{"compound": "heavily doped SiGe (F-43m) with 1.56% substitution of Si by N ([N] = 3.7×10²⁰ cm⁻³)", "system": "ordered alloy, periodic array of neutral dopants, at the undoped r2SCAN lattice, no spin-orbit coupling", "method": "LAK on r2SCAN geometries", "remark": "not checked against measurements", "zone-folding-corrected conduction-band group velocity relative to the undoped band's, at the Fermi level that one electron per dopant would give": 0.95, "spectral weight retained by the unfolded CB at the energy that one electron per dopant would fill it to [%]": 90, "fraction of conduction-band weight on nitrogen at the level one electron per dopant would fill to [%]": 1.7, "fraction of the conduction band on the replaced host atom prior to doping, at the filling level for one electron per dopant [%]": 0.7}
{"compound": "aqueous conversion of [Hf(NCS)(OH)3(H2O)2] (distorted octahedral, singlet, ligand bound by 1 N) to [Hf(NCS)(OH)3(H2O)3] (pentagonal bipyramidal, singlet, ligand bound by 1 N)", "system": "balanced by liquid water; ligand, in any protonation state: thiocyanate", "method": "r2SCAN-D4/SMD//B3LYP-D4 with no outer waters", "remark": "not checked against measurements", "standard-state Gibbs free energy change (25 °C) [kJ mol⁻¹]": 28.3}
{"compound": "zinc-blende BP", "space_group": "F-43m", "system": "Al on B's site, neutral", "method": "hybrid DFT (HSE06)", "on-site IFC of Al (isotropic) [eV/Å²]": 20.8}
{"compound": "the gas-phase reaction Zr(nPr)(NMe2)3 → Zr(NMe2)3 + nPr", "method": "r2SCAN-D4//PBE0-D3(BJ)", "remark": "not checked against measurements", "bond dissociation enthalpy, ΔH_298 [kJ mol⁻¹]": 262.8}
{"compound": "amorphous mixed oxide of indium, gallium and zinc in the atomic proportions 1:3:2", "system": "O atom (bonded to 2 Ga and 1 Zn; 3.25 Å from the defect) at an O vacancy (charge 0; the missing O was bonded to 3 Ga; nearest metals Ga at 1.4 Å, Ga at 1.7 Å, Ga at 2.1 Å, Ga at 3.5 Å and Ga at 3.5 Å)", "method": "HSE06 on r2SCAN geometries", "remark": "such values missed their lab check; a learned potential made the glass", "¹⁷O quadrupolar coupling constant C_Q [MHz]": 6.19}
{"compound": "gas-phase reaction WCl5 + Si(OOH)(OSiH3)3 → W(OOSi(OSiH3)3)Cl4 + HCl", "system": "second reactant: a molecular model of a hydroperoxide; surface modeled: silica", "method": "ωB97X-D3(BJ)", "length of the reacting W–Cl bond in the first reactant [Å]": 2.30, "Mayer bond order of the reacting W-Cl bond in the first reactant": 1.10, "Hirshfeld charge of W in the first reactant [e]": 0.51, "separation between the H and O atoms of the second reactant's reacting bond [Å]": 0.97, "H–O Mayer bond order in the second reactant (reacting bond)": 0.96}
{"compound": "BH₃ adsorption complex on clean Co(0001)", "system": "coverage 1.19 per nm², intact", "method": "r2SCAN+rVV10", "E_def,surf [eV]": 0.10, "adsorbate contribution to the deformation energy [eV]": 0.77, "interaction energy (E_int) of the distorted fragments, adsorbate and surface [eV]": -3.28, "E_ads,nl (nonlocal dispersion part of the adsorption energy) [eV]": -0.21, "ZPE change on adsorption [eV]": 0.05, "maximum harmonic frequency of the adsorbate [cm^-1]": 2110}
{"compound": "tantalum(III) nitride", "space_group": "P6̄m2, no. 187", "system": "Cu_N defect", "method": "RPBE on r2SCAN geometries", "remark": "not checked against measurements; may not be converged with the cell's size", "E_sol(Cu) vs. bulk Cu and N₂ [eV]": 7.98}
{"compound": "3C-SiC:In (F-43m, 1.56% of Si sites, [In] = 7.6×10²⁰ cm⁻³)", "system": "periodic array of neutral dopants, at the undoped r2SCAN lattice, no spin-orbit coupling", "method": "LAK on r2SCAN geometries", "remark": "not checked against measurements; its carriers are neither clearly free nor bound", "net magnetisation per impurity atom [μB]": 0.95, "In local moment [μB]": 0.08, "magnetization on the sites adjacent to In [μB]": 0.26}
{"compound": "a stack of h-BN on monolayer WSe2", "system": "interface 1", "method": "r2SCAN+rVV10", "remark": "the same calculation in HSE06 missed its lab check", "valence band offset (VBM of monolayer WSe2 less that of h-BN) [eV]": 1.12, "conduction band offset (CBM of h-BN less that of monolayer WSe2) [eV]": 2.21}
{"compound": "InGaZnO₄:Nb (R3m) at a doping concentration of 7.7×10²⁰ cm⁻³ (6.25% of Ga replaced)", "system": "crystal with Ga and Zn in separate layers, periodic array of neutral dopants, at the undoped r2SCAN lattice, site symmetry m, no spin-orbit coupling", "method": "TASK on r2SCAN geometries", "remark": "not checked against measurements; another form is close in energy, and other methods may prefer it", "ΔE_VBM (doped minus undoped, host cores aligned) [eV]": -0.030, "Bloch character retained by the valence band edge [%]": 96, "Nb character at the top of the valence band [%]": 0.1, "Ev(minority spin) − Ev(majority spin) [eV]": 0.004, "CBM shift upon doping, with host-core alignment [eV]": 0.004, "spectral weight PKm(k) of the conduction band edge state [%]": 98}
{"compound": "free-standing monolayer 1H-MoS₂ with a 21.8°, Mo-Mo-bonded 5-7 tilt boundary and one adsorbed In atom", "method": "HSE06+rVV10 on r2SCAN+rVV10 geometries", "remark": "the same calculation in r2SCAN+rVV10 missed its lab check", "adsorption energy at the most stable site, relative to the isolated atom (positive = bound) [eV]": 3.09, "ΔETS for atom permeation, referenced to the gas-phase atom [eV]": -0.41, "energy at the most stable site relative to an adatom on the pristine sheet [eV]": -1.60, "relative energy of the pass-through transition state (zero: adatom on pristine sheet) [eV]": 1.07}
{"compound": "Ge₄Se₃S", "space_group": "P1̄, no. 2", "system": "F_Se defect, an ordered alloy, on the 2i site with 3 Ge neighbours at a mean 2.57 Å", "method": "r2SCAN+rVV10 with HSE06 band edges", "remark": "this method missed its lab check", "highest stable charge state [e]": 1, "minimum stable charge state [e]": -1}
{"compound": "thermal ALD of PtSi on Si-terminated PtSi(011) (axes b < a < c) from Pt(CH2CHCH2)2, then SiH3Cl", "system": "doses: 10 Pa for 2 s then 100 Pa for 10 s, with 5 s purges", "method": "a mean-field microkinetic model on rev-vdW-DF2 (worse than guessing on published processes)", "remark": "this model missed its lab check; growth from the precursor alone may be false; the model has no sink for the precursor's carbon, so any that stays limits growth; some by-products' volatility is assumed; saturation is unsure, as dense layers rebuild the surface; no growth of PtSi, with solid C favoured; that may be false, as this functional puts deposition too far uphill; a gap in growth may be false, as a full layer can jam in the model", "net growth per cycle (GPC) of Pt at 300 °C [atoms/nm²]": 0.043, "net growth per cycle (GPC) of Si at 300 °C [atoms/nm²]": 0.043}
{"compound": "aqueous cleavage of the Si-O bond of SiH-O at a corner of the cage Si4O6, whose other corners bear H (a cluster model of hydrogen silsesquioxane) by H3PO4", "system": "3 further explicit waters, etchant at 1 mol/L, associative path", "method": "ωB97M-V/C-PCM//B3LYP-D4", "remark": "this method missed its lab check", "reactant-complex free energy at 25 °C, referenced to the free reactants [kJ mol⁻¹]": 26.6, "free energy of the adduct intermediate relative to the isolated reactants at 25 °C [kJ mol⁻¹]": 49.2, "Gibbs free energy ΔG at 25 °C of the second transition state, involving cleavage of the Si–O bond and 2 hydrogen transfers, referenced to infinitely separated reactants [kJ mol⁻¹]": 49.3, "Gibbs free energy of the product complex relative to the separated reactants at 25 °C [kJ mol⁻¹]": -54.4}
{"compound": "Mo(110)-(2×1) with 0.5 ML of O in threefold hollow sites", "system": "F atom (bonded to W; one of 4 alike) of intact adsorbed WF6, coverage 0.89 per nm²", "method": "r2SCAN on r2SCAN+rVV10 geometries", "initial-state Bader charge of F (no core hole) [e]": -0.59, "F Bader charge (core-hole state, incl. hole charge) [e]": 0.03, "number of electrons gained by the adsorbate on core-hole formation from Bader analysis, which overestimates the charge transfer": 0.72, "initial-state ΔBE(F 1s) range across like atoms (max − min) [eV]": 0.31}
{"compound": "amorphous mixed oxide of indium, gallium and zinc in the atomic proportions 3:1:2", "system": "O atom (bonded to 3 In and 1 Zn at 1.91 to 2.29 Å), defect-free, quenched sample 3", "method": "r2SCAN with semicore states", "remark": "such values missed their lab check; a learned potential made the glass", "¹⁷O quadrupolar coupling constant C_Q [MHz]": -1.67}
{"compound": "O vacancy with 2 N in place of 2 O beside it near the interface of amorphous SiO₂ on amorphous InGaZnO₄", "system": "1.2 Å into the amorphous InGaZnO4 from interface 2", "method": "DFT (r2SCAN)", "remark": "one site in one model; the glass itself may hold the carrier; the same calculation in HSE06 missed its lab check", "(+1/0) charge transition level above the VBM of amorphous InGaZnO₄ [eV]": 0.19}
{"compound": "isolated neutral V–Au atom pair", "system": "lowest electronic state found, relative to the separate atoms", "method": "scalar-relativistic Hartree-Fock", "remark": "not checked against measurements", "V(r = 2.2 Å) [eV]": -0.116}
{"compound": "pseudomorphic In₀.₅Al₀.₅As on In₀.₅Ga₀.₅As(001)", "system": "interface 2", "method": "TASK", "remark": "the alloy is an ordered stand-in; the same calculation in HSE06 missed its lab check", "valence band offset (VBM of In0.5Ga0.5As less that of In0.5Al0.5As) [eV]": 0.26}
{"compound": "WSi2", "space_group": "I4/mmm", "system": "C11b structure, in shear on (010) along [100], other stresses relaxed", "method": "DFT (r2SCAN)", "remark": "past the first instability in r2SCAN", "strain perpendicular to the slip plane at a shear strain of 17.5% [%]": 2.8, "strain perpendicular to the slip plane at a shear strain of 21% [%]": 4.1, "strain perpendicular to the slip plane at a shear strain of 24.5% [%]": 5.6, "strain perpendicular to the slip plane at a shear strain of 28% [%]": 7.4, "strain perpendicular to the slip plane at a shear strain of 29.8% [%]": 8.4, "strain perpendicular to the slip plane at a shear strain of 31.5% [%]": 10.3}
{"compound": "reaction Mo(NH2)(Cp)* → Mo(NH2)* + (Cp)* on Mo/N-terminated β-Mo2N(001)", "method": "optB88-vdW//rev-vdW-DF2", "remark": "the same calculation in rev-vdW-DF2 missed its lab check; DFT didn't follow the whole path", "Ea from the adsorbed reactant [eV]": 1.34}
{"compound": "the gas-phase dissociative ionization e⁻ + S(O)H → SH⁺ + O + 2 e⁻", "method": "B2GP-PLYP-D3(BJ)//ωB97X-D3(BJ)", "remark": "not checked against measurements", "thermochemical threshold at 0 K [eV]": 14.38}
{"compound": "cadmium(II) telluride", "space_group": "F4̄3m, no. 216", "system": "antiphase boundary with (110) as its boundary plane, after sliding sideways from the ideal structure, under 3% tensile strain along the plane's normal, counting the work against that constant stress, repeated every 31 Å", "method": "TASK on r2SCAN geometries", "remark": "not checked against measurements", "calculated narrowing of the energy gap Eg [eV]": 0.881, "valence band edge shift with respect to the perfect crystal [eV]": 0.529, "conduction band offset relative to the perfect crystal (positive upward) [eV]": -0.352}